Computed values

transition-state theory on optB88-vdW//r2SCAN+rVV10 predicts that the reaction HfCp(OMe)3 → Hf(C5H5)(OMe)2* + OMe* (HfCp(OMe)3 = (cyclopentadienyl)trimethoxohafnium) at a full inhibitor layer of butanethiol (bound by BuSH → C4H9S* + ½ H2; 6.1 per nm²) on clean tungsten (110) surface (lateral cell area 1.48 nm², under 10 Pa of gas) (remark: not checked against measurements; from a constrained structure, not a true saddle; the inhibitors move aside, over an unknown barrier; with estimated vibrations) has a log10 of the rate constant of the reaction from the adsorbed state in s⁻¹ (250 °C) of -66.8. transition-state theory on rev-vdW-DF2//r2SCAN+rVV10 predicts that the reaction Mo(CO)6 → Mo(CO)5* + CO* at a full inhibitor layer of hexanethiol (bound by HexSH → C6H13S* + ½ H2; 5.6 per nm²) on clean TiN(100) surface (lateral cell area 1.78 nm², under 10 Pa of gas) (remark: not checked against measurements; from a constrained structure, not a true saddle; its electronic state is in doubt; with estimated vibrations) has a log10 of the rate constant of the reaction from the adsorbed state in s⁻¹ (250 °C) of -73.6. transition-state theory on rev-vdW-DF2//r2SCAN+rVV10 gives the reaction Hf(NMe2)4 → Hf(NMe2)3* + NMe2* (Hf(NMe2)4 = tetrakis(dimethylamido)hafnium) at a full inhibitor layer of octylphosphonic acid (bound by OctPO3H2 → PC8H18O3* + ½ H2; 5.7 per nm²), less one molecule per cell, on clean ruthenium (0001) surface (lateral cell area 1.57 nm², under 10 Pa of gas) (remark: not checked against measurements; a surface atom is drawn up, over an unknown barrier; from a constrained structure, not a true saddle; the final products' energy is unknown; the reference layer relaxed to a lower form; with estimated vibrations) a log10 of the net rate per site in s⁻¹, ignoring competing reactions (150 °C) of -105.1, a log10 of the net rate per site in s⁻¹, ignoring competing reactions (250 °C) of -86.3 and a log10 of the net rate per site in s⁻¹, ignoring competing reactions (350 °C) of -73.5. rev-vdW-DF2//r2SCAN+rVV10 predicts that the reaction N-H* + Hf(MeCp)2Me(OMe) → N-Hf(MeCp)2(OMe)* + CH4 (Hf(MeCp)2Me(OMe) = methoxo(methyl)bis(methylcyclopentadienyl)hafnium) on (101) surface of α-cristobalite SiO$_2$ at a coverage of 4.9 NH$_2$ nm⁻² (cell footprint 1.63 nm²) (remark: not checked against measurements; the slab has a lower form; the surface is metastable, as it has a lower form) has a reaction energy (from the separated reactants to the adsorbed products) of -1.65 eV, a reaction energy (from the separated reactants to the separated products) of -1.43 eV and a desorption energy of the gaseous product of 0.22 eV. r2SCAN+rVV10 gives tricarbonyl(trimethylenemethane)ruthenium adsorbed on a full inhibitor layer of butanethiol (bound by BuSH + OH* → C4H9S* + H2O; 5.7 per nm²) on model of the native oxide film on cobalt, wurtzite CoO(0001) with bridging OH at a surface density of 5.7 nm⁻² (cell footprint 1.40 nm²) (remark: not checked against measurements) a molecular adsorption energy (negative if bound) of -0.38 eV. HSE06-D3(BJ)//r2SCAN+rVV10 predicts that the reaction [C6H5N]H* + Ru(EtCp)2 → [C6H5N]Ru(EtCp)* + EtCpH (Ru(EtCp)2 = bis(ethylcyclopentadienyl)ruthenium) at a full inhibitor layer of aniline (bound by aniline → C6H6N* + H*; 1.7 per nm²) on clean amorphous HfO$_2$ (cell footprint 1.19 nm²) (remark: not checked against measurements; crowded by its periodic images; one patch of a glass that a learned potential made) has an activation barrier (from the adsorbed state) of 3.58 eV. rev-vdW-DF2//r2SCAN+rVV10 predicts that the reaction Si-H* + SiH3Cl → Si-SiH3* + HCl on Si0.5Ge0.5(100)-(2×1), with one H on each dimer atom (1.22 nm² cell) (remark: r2SCAN+rVV10 missed its lab check on barriers; one random arrangement of the alloy) has an activation barrier (from the adsorbed state) of 1.69 eV and a transition-state energy (relative to the separated reactants) of 1.43 eV. transition-state theory on optB88-vdW//r2SCAN+rVV10 gives the reaction [C4H11O3Si]H* + Ru(EtCp)2 → [C4H11O3Si]Ru(EtCp)* + EtCpH (Ru(EtCp)2 = bis(ethylcyclopentadienyl)ruthenium) at a full inhibitor layer of butyltrihydroxysilane (bound by Si(nBu)(OH)3 → SiC4H11O3* + ½ H2; 5.4 per nm²) on clean copper (111) surface (lateral cell area 1.48 nm², under 10 Pa of gas) (remark: not checked against measurements; from a constrained structure, not a true saddle; the final products' energy is unknown; the reference layer relaxed to a lower form; with estimated vibrations) a log10 of the net rate per site in s⁻¹, ignoring competing reactions (150 °C) of -70.8, a log10 of the net rate per site in s⁻¹, ignoring competing reactions (250 °C) of -57.4 and a log10 of the net rate per site in s⁻¹, ignoring competing reactions (350 °C) of -48.2. r2SCAN+rVV10 gives MoCl5 adsorbed on bare CoSi2(111), ending in a Si-Co-Si trilayer (1.10 nm² cell) (remark: not checked against measurements; a lower, reacted state exists) a molecular adsorption energy (negative if bound) of -3.38 eV. ωB97M-V//r2SCAN+rVV10 gives the reaction Co(C5H5)* + H2 → CoH(C5H5)* + H* (with that H on an atom that held the fragment) on amorphous Al2O3 with 7.2 OH per nm², carrying the product of O-H* + CoCp2 → O-Co(C5H5)* + CpH (1.11 nm² cell) (remark: not checked against measurements; its electronic state is in doubt; one patch of a glass that a learned potential made; the precursor's own reaction is doubtful; the reference surface isn't in its lowest form; the slab has a lower form) a transition-state energy (relative to the separated reactants) of 0.38 eV. r2SCAN+rVV10 predicts that the reaction Ru(EtCp)* + H2 → RuH(EtCp)* + H* (with that H on an atom that held the fragment) on amorphous WO3 with 4.1 OH per nm² (a model of tungsten's native oxide), carrying the product of O-H* + Ru(EtCp)(NC4H4) → O-Ru(EtCp)* + pyrrole (cell footprint 1.46 nm²) (remark: one patch of a glass that a learned potential made; the reference surface relaxed to a lower form) has a H-O distance at the transition state (a bond that the reaction forms) of 1.08 Å, a Ru-H distance at the transition state (a bond that the reaction forms) of 1.69 Å, a H-H distance at the transition state (a bond that the reaction breaks) of 1.30 Å, a lower bound on the transition state's imaginary frequency of 598 cm-1 and a zero-point correction to the transition-state energy (relative to the separated reactants) of 0.08 eV. rev-vdW-DF2//r2SCAN+rVV10 predicts that the reaction Ru(acac)3 → Ru(acac)2* + acac* (Ru(acac)3 = tris(acetylacetonato)ruthenium) on bare cubic TaN(100), distorted (1.54 nm² cell) (remark: r2SCAN+rVV10 missed its lab check on barriers; crowded by its periodic images; from a constrained structure, not a true saddle; its electronic state is in doubt; the adsorbed molecule has a nearly broken bond; the ideal slab's distortion is peculiar to this cell) has an activation barrier (from the adsorbed state) of 0.61 eV. transition-state theory on optB88-vdW//r2SCAN+rVV10 gives the reaction Ru(cymene)(chd) → Ru(cymene)* + chd* (Ru(cymene)(chd) = (1,3-cyclohexadiene)(p-cymene)ruthenium) on clean molybdenum (110) surface (lateral cell area 1.12 nm², under 10 Pa of gas) (remark: r2SCAN+rVV10 missed its lab check on sticking probabilities; a higher saddle may lie on the way; crowded by its periodic images; the adsorbed molecule has a nearly broken bond; with estimated vibrations) a log10 of the rate constant of the reaction from the adsorbed state in s⁻¹ (250 °C) of -7.3. rev-vdW-DF2//r2SCAN+rVV10 predicts that the reaction N-H* + Al(iBu)3 → N-Al(iBu)2* + isobutane (Al(iBu)3 = triisobutylaluminium) on a-Si$_3$N$_4$ surface bearing 4.3 NH$_2$ groups and 4.3 NH groups per nm² (cell footprint 2.33 nm²) (remark: not checked against measurements; its edge-sharing tetrahedra may be unusually reactive; one patch of a glass that a learned potential made; the slab has a lower form) has a reaction energy (from the separated reactants to the adsorbed products) of -2.68 eV, a reaction energy (from the separated reactants to the separated products) of -2.29 eV, a reaction energy (from the separated reactants to the separated products, with the surface annealed) of -2.40 eV and a desorption energy of the gaseous product of 0.39 eV. transition-state theory on r2SCAN+rVV10 gives the reaction Ru(tmm)(CO)3 → Ru(tmm)(CO)2* + CO* (Ru(tmm)(CO)3 = tricarbonyl(trimethylenemethane)ruthenium) at a full inhibitor layer of aniline (bound by aniline → aniline*; 1.8 per nm²) on clean platinum (111) surface (lateral cell area 1.67 nm², under 10 Pa of gas) (remark: not checked against measurements; from a constrained structure, not a true saddle; the inhibitors move aside, over an unknown barrier; the top may be a constrained point on the way into the layer; with estimated vibrations) a Arrhenius activation energy of the reaction from the adsorbed state (250 °C) of 0.49 eV, a log10 of the reverse rate constant in s⁻¹ (250 °C) of -8.4 and a log10 of the reaction probability per collision (250 °C) of -4.0. transition-state theory on ωB97M-V//r2SCAN+rVV10 predicts that the reaction O-H* + HfCl4 → O-HfCl3* + HCl at a full inhibitor layer of trimethoxy(propyl)silane (bound by Si(nPr)(OMe)3 + H* → SiC5H13O2* + CH4O; 2.0 per nm²) on OH-terminated amorphous TiO$_2$ (4.1 OH nm⁻²) (lateral cell area 1.46 nm², under 10 Pa of gas) (remark: not checked against measurements; from a constrained structure, not a true saddle; one patch of a glass that a learned potential made; the rate leaves out the wait in a deeper state, so may be far too fast; the top may be a constrained point on the way into the layer; with estimated vibrations) has a log10 of the net rate per site in s⁻¹, ignoring competing reactions (350 °C) of 4.0.